DFT results

hcp Ca, (0001) surface orientation, [112̄0] transport direction, no grain boundaries, purely diffuse surface scattering by r2SCAN + a Boltzmann size-effect model => thin-film resistivity at 295 K and 5 nm thickness 20.1 μΩ-cm, thin-film resistivity at 295 K and 10 nm thickness 15.2 μΩ-cm, thin-film resistivity at 295 K and 20 nm thickness 12.3 μΩ-cm
Ca₂MgPt₂ (space group Immm, #71), (100)-oriented single crystal, current in the (100) plane at 90° to [010], completely diffuse boundary scattering at the surfaces by r2SCAN + a Boltzmann size-effect model (remark: not checked against measurements; its bulk resistivity comes from a calculation that missed its lab check) => thin-film resistivity at 295 K and 5 nm thickness 22.1 μΩ-cm, thin-film resistivity at 295 K and 10 nm thickness 17.9 μΩ-cm, thin-film resistivity at 295 K and 20 nm thickness 15.3 μΩ-cm
CuAuSn (space group I4/mmm, #139), monocrystalline, zero surface specularity, mean over crystallographic orientations by r2SCAN with spin–orbit coupling + a Boltzmann size-effect model (remark: not checked against measurements; its bulk resistivity comes from a calculation that missed its lab check) => thin-film resistivity at 295 K and 5 nm thickness 24.5 μΩ-cm, thin-film resistivity at 295 K and 10 nm thickness 18.7 μΩ-cm, thin-film resistivity at 295 K and 20 nm thickness 15.6 μΩ-cm, thin-film resistivity at 295 K and 50 nm thickness 13.8 μΩ-cm
ZrIr (space group Cmcm, #63), (010)-oriented single crystal, current in the (010) plane at 90° to [100], completely diffuse boundary scattering at the surfaces by r2SCAN + a Boltzmann size-effect model (remark: not checked against measurements; its bulk resistivity comes from a calculation that missed its lab check) => thin-film resistivity at 295 K and 5 nm thickness 26.3 μΩ-cm, thin-film resistivity at 295 K and 10 nm thickness 21.0 μΩ-cm, thin-film resistivity at 295 K and 20 nm thickness 17.8 μΩ-cm
Pd₂In₃ (space group P3̄m1, #164), monocrystalline, zero surface specularity, mean over crystallographic orientations by RPBE + a Boltzmann size-effect model (remark: not checked against measurements; its bulk resistivity comes from a calculation that missed its lab check) => thin-film resistivity at 295 K and 5 nm thickness 28.9 μΩ-cm, thin-film resistivity at 295 K and 10 nm thickness 21.4 μΩ-cm, thin-film resistivity at 295 K and 20 nm thickness 17.4 μΩ-cm, thin-film resistivity at 295 K and 50 nm thickness 15.0 μΩ-cm
hexagonal MgB₂, (0001)-oriented single crystal, current in the (0001) plane at 90° to [112̄0], completely diffuse boundary scattering at the surfaces by r2SCAN + a Boltzmann size-effect model (remark: not checked against measurements; its bulk resistivity comes from a calculation that missed its lab check) => thin-film resistivity at 295 K and 5 nm thickness 14.9 μΩ-cm, thin-film resistivity at 295 K and 10 nm thickness 11.4 μΩ-cm, thin-film resistivity at 295 K and 20 nm thickness 9.10 μΩ-cm
Ta2N (space group P-3m1), averaged over orientations, single crystal with fully diffuse surfaces by r2SCAN + a Boltzmann size-effect model (remark: not checked against measurements; its bulk resistivity comes from a calculation that missed its lab check) => thin-film resistivity at 295 K and 5 nm thickness 29.1 μΩ-cm, thin-film resistivity at 295 K and 10 nm thickness 23.9 μΩ-cm, thin-film resistivity at 295 K and 20 nm thickness 21.4 μΩ-cm, thin-film resistivity at 295 K and 50 nm thickness 19.9 μΩ-cm
CsCl-type ScAg, (001)-oriented single crystal, current in the (001) plane at 90° to [100], completely diffuse boundary scattering at the surfaces by r2SCAN + a Boltzmann size-effect model (remark: not checked against measurements; its bulk resistivity comes from a calculation that missed its lab check) => thin-film resistivity at 295 K and 5 nm thickness 24.4 μΩ-cm, thin-film resistivity at 295 K and 10 nm thickness 21.8 μΩ-cm, thin-film resistivity at 295 K and 20 nm thickness 20.4 μΩ-cm
Hf₂Si (space group I4/mcm, #140), (110)-oriented single crystal, current in the (110) plane at 90° to [001], completely diffuse boundary scattering at the surfaces by r2SCAN + a Boltzmann size-effect model (remark: not checked against measurements; its bulk resistivity comes from a calculation that missed its lab check) => thin-film resistivity at 295 K and 5 nm thickness 60.5 μΩ-cm, thin-film resistivity at 295 K and 10 nm thickness 48.0 μΩ-cm, thin-film resistivity at 295 K and 20 nm thickness 41.0 μΩ-cm
Ti2PbC (space group P63/mmc), (11-20) top surface, current along [1-100], single crystal with fully diffuse surfaces by r2SCAN + a Boltzmann size-effect model (remark: not checked against measurements; its bulk resistivity comes from a calculation that missed its lab check) => thin-film resistivity at 295 K and 5 nm thickness 24.2 μΩ-cm, thin-film resistivity at 295 K and 10 nm thickness 19.5 μΩ-cm, thin-film resistivity at 295 K and 20 nm thickness 17.0 μΩ-cm
D022 TaPd₃, (100)-oriented single crystal, current in the (100) plane at 90° to [010], completely diffuse boundary scattering at the surfaces by r2SCAN + a Boltzmann size-effect model (remark: not checked against measurements; its bulk resistivity comes from a calculation that missed its lab check) => thin-film resistivity at 295 K and 5 nm thickness 31.2 μΩ-cm, thin-film resistivity at 295 K and 10 nm thickness 22.2 μΩ-cm, thin-film resistivity at 295 K and 20 nm thickness 17.1 μΩ-cm
CaPd5 (space group P6/mmm), averaged over orientations, single crystal with fully diffuse surfaces by PBEsol + a Boltzmann size-effect model (remark: not checked against measurements; its bulk resistivity comes from a calculation that missed its lab check) => thin-film resistivity at 295 K and 5 nm thickness 28.0 μΩ-cm, thin-film resistivity at 295 K and 10 nm thickness 22.7 μΩ-cm, thin-film resistivity at 295 K and 20 nm thickness 20.0 μΩ-cm, thin-film resistivity at 295 K and 50 nm thickness 18.4 μΩ-cm
Al₂Ti (space group Cmmm, #65), (101) top surface, in-plane current perpendicular to [101̄], single crystal, fully diffuse surfaces, setting with a < b by r2SCAN + a Boltzmann size-effect model (remark: not checked against measurements; its bulk resistivity comes from a calculation that missed its lab check) => thin-film resistivity at 295 K and 5 nm thickness 42.2 μΩ-cm, thin-film resistivity at 295 K and 10 nm thickness 29.6 μΩ-cm, thin-film resistivity at 295 K and 20 nm thickness 22.9 μΩ-cm
β1-NiZn (space group P4/mmm), (001) top surface, current along [100], single crystal with fully diffuse surfaces by r2SCAN + a Boltzmann size-effect model (remark: not checked against measurements; its bulk resistivity comes from a calculation that missed its lab check) => thin-film resistivity at 295 K and 5 nm thickness 28.7 μΩ-cm, thin-film resistivity at 295 K and 10 nm thickness 17.1 μΩ-cm, thin-film resistivity at 295 K and 20 nm thickness 10.9 μΩ-cm
β-MoB (space group Cmcm, #63), monocrystalline, zero surface specularity, mean over crystallographic orientations by RPBE + a Boltzmann size-effect model (remark: not checked against measurements; its bulk resistivity comes from a calculation that missed its lab check) => thin-film resistivity at 295 K and 5 nm thickness 22.0 μΩ-cm, thin-film resistivity at 295 K and 10 nm thickness 18.1 μΩ-cm, thin-film resistivity at 295 K and 20 nm thickness 16.1 μΩ-cm, thin-film resistivity at 295 K and 50 nm thickness 15.0 μΩ-cm
D022 Al₃Ta, tetragonal D0_22 ordering, Fuchs–Sondheimer p = 0, no grain-boundary scattering, averaged over orientations by r2SCAN + a Boltzmann size-effect model (remark: not checked against measurements; its bulk resistivity comes from a calculation that missed its lab check) => thin-film resistivity at 295 K and 5 nm thickness 81.9 μΩ-cm, thin-film resistivity at 295 K and 10 nm thickness 56.0 μΩ-cm, thin-film resistivity at 295 K and 20 nm thickness 41.0 μΩ-cm, thin-film resistivity at 295 K and 50 nm thickness 30.7 μΩ-cm
L12 Ni₃Si, (110)-oriented single crystal, current in the (110) plane at 90° to [001], completely diffuse boundary scattering at the surfaces by r2SCAN + a Boltzmann size-effect model (remark: not checked against measurements; its bulk resistivity comes from a calculation that missed its lab check) => thin-film resistivity at 295 K and 5 nm thickness 70.2 μΩ-cm, thin-film resistivity at 295 K and 10 nm thickness 52.9 μΩ-cm, thin-film resistivity at 295 K and 20 nm thickness 43.8 μΩ-cm
CrB-type NiB, (110)-oriented single crystal, current in the (110) plane at 90° to [001], completely diffuse boundary scattering at the surfaces by r2SCAN + a Boltzmann size-effect model (remark: not checked against measurements; its bulk resistivity comes from a calculation that missed its lab check) => thin-film resistivity at 295 K and 5 nm thickness 18.7 μΩ-cm, thin-film resistivity at 295 K and 10 nm thickness 14.5 μΩ-cm, thin-film resistivity at 295 K and 20 nm thickness 12.2 μΩ-cm
ScRuSi (space group Pnma, #62), monocrystalline, zero surface specularity, mean over crystallographic orientations by r2SCAN + a Boltzmann size-effect model (remark: not checked against measurements; its bulk resistivity comes from a calculation that missed its lab check) => thin-film resistivity at 295 K and 5 nm thickness 97.9 μΩ-cm, thin-film resistivity at 295 K and 10 nm thickness 89.5 μΩ-cm, thin-film resistivity at 295 K and 20 nm thickness 85.6 μΩ-cm, thin-film resistivity at 295 K and 50 nm thickness 83.4 μΩ-cm
beta1-Cu3Al (space group Fm-3m), (111) top surface, current along [10-1], single crystal with fully diffuse surfaces by r2SCAN + a Boltzmann size-effect model (remark: not checked against measurements; its bulk resistivity comes from a calculation that missed its lab check; the phonons aren't converged; the lattice has imaginary phonons at 295 K in one or more functionals) => thin-film resistivity at 295 K and 5 nm thickness 12.2 μΩ-cm, thin-film resistivity at 295 K and 10 nm thickness 8.30 μΩ-cm, thin-film resistivity at 295 K and 20 nm thickness 6.20 μΩ-cm
ε-Cu3Sn (space group Pmmn), (110) top surface, current in that plane and perpendicular to [001], single crystal with fully diffuse surfaces, with the a axis shorter than b by r2SCAN + a Boltzmann size-effect model (remark: not checked against measurements; its bulk resistivity comes from a calculation that missed its lab check) => thin-film resistivity at 295 K and 5 nm thickness 16.6 μΩ-cm, thin-film resistivity at 295 K and 10 nm thickness 11.4 μΩ-cm, thin-film resistivity at 295 K and 20 nm thickness 8.57 μΩ-cm
CaCu5-type SrCu₅, (0001) surface orientation, [112̄0] transport direction, no grain boundaries, purely diffuse surface scattering by r2SCAN + a Boltzmann size-effect model (remark: not checked against measurements; its bulk resistivity comes from a calculation that missed its lab check) => thin-film resistivity at 295 K and 5 nm thickness 23.4 μΩ-cm, thin-film resistivity at 295 K and 10 nm thickness 18.8 μΩ-cm, thin-film resistivity at 295 K and 20 nm thickness 16.1 μΩ-cm
body-centered cubic W, (110)-oriented single crystal, current in the (110) plane at 90° to [11̄1], completely diffuse boundary scattering at the surfaces by r2SCAN + a Boltzmann size-effect model => thin-film resistivity at 295 K and 5 nm thickness 10.5 μΩ-cm, thin-film resistivity at 295 K and 10 nm thickness 8.14 μΩ-cm, thin-film resistivity at 295 K and 20 nm thickness 6.70 μΩ-cm
NiAs-type NiBi, monocrystalline, zero surface specularity, mean over crystallographic orientations by r2SCAN with spin–orbit coupling + a Boltzmann size-effect model (remark: not checked against measurements; its bulk resistivity comes from a calculation that missed its lab check) => thin-film resistivity at 295 K and 5 nm thickness 24.2 μΩ-cm, thin-film resistivity at 295 K and 10 nm thickness 19.1 μΩ-cm, thin-film resistivity at 295 K and 20 nm thickness 16.3 μΩ-cm, thin-film resistivity at 295 K and 50 nm thickness 14.7 μΩ-cm